| formula | case | theory | Ga-N Wiberg bond order (bond to the leaving group) | intrinsic atomic orbital charge on the central Ga [e] | intrinsic atomic orbital charge on the leaving N [e] |
|---|---|---|---|---|---|
| second transition state for Ga–N bond cleavage in Ga(OH)2(H2O)-NHGa(OH)2(H2O) (GaN cluster model) by H2SO4 in aqueous solution | 3 further explicit waters, etchant at 1 mol/L, its parts already together, a path on which the metal first binds the new group; at this point: Ga-N breaks | ωB97M-V/SMD//B3LYP-D4 | 0.08 | 1.35 | -0.99 |
| the second intermediate in the aqueous cleavage of the Ga-N bond of Ga(OH)2(H2O)-NHGa(OH)2(H2O) (a cluster model of GaN) by oxalic acid | 3 further explicit waters, etchant at 1 mol/L, a path on which the metal first binds the new group; at this point: with the bond whole and a new group other than water on the metal | ωB97M-V/SMD//B3LYP-D4 | 0.56 | 1.37 | -0.95 |
| intermediate formed during Ga–N scission of the GaN model cluster GaCl2(H2O)-NH2 by aqueous H3PO4 | 3 further explicit waters, etchant at 1 mol/L, a path on which the metal first binds the new group; at this point: with the bond whole and a new group other than water on the metal | ωB97M-V/SMD//B3LYP-D4 | 0.52 | 1.06 | -0.79 |